Simulation summary

| formula | space group | functional | ab-plane electron-phonon resistivity at room temperature [μΩ cm] | c-axis ρe-ph at room temperature [μΩ cm] | λ | electronic mean free path at room temperature [nm] |
|---|---|---|---|---|---|---|
| WCoP | #189 | PBEsol | 54.84 | 68.38 | 0.375 | 2.964 |